When triclinic scandium thiophosphate (space group P1̄, No. 2) is calculated with rMS-RPBEl, the electron effective mass is 1.02 m₀.